Formula & Space group & Case & Theory & Result \\
\hline
ordered In₀.₁₂₅Al₀.₈₇₅N & #8 & Agᵢ defect, atomically ordered alloy & r²SCAN & Ag–N nearest-neighbour bond length for charge +1 2.04 Å \\
h-BN & P63/mmc & interstitial Ag & DD-RSH-CAM & Ag–N nearest-neighbour bond length for charge +1 2.28 Å; Ag–B nearest-neighbour bond length for charge 0 2.18 Å; Ag–B nearest-neighbour bond length for charge -1 2.25 Å \\
beta-Si₃N₄ & #176 & Ag(Si) defect & HSE & Ag–N nearest-neighbour bond length for charge -2 2.04 Å; Ag dopant offset from the lattice site at q = -2 0.09 Å; Ag–N nearest-neighbour bond length for charge -3 2.06 Å; Ag dopant offset from the lattice site at q = -3 0.32 Å \\
wurtzite AlN & - & Agᵢ defect & HSE & Ag–N nearest-neighbour bond length for charge +2 2.04 Å; Ag–N nearest-neighbour bond length for charge +1 2.04 Å; Ag–N nearest-neighbour bond length for charge -1 2.04 Å \\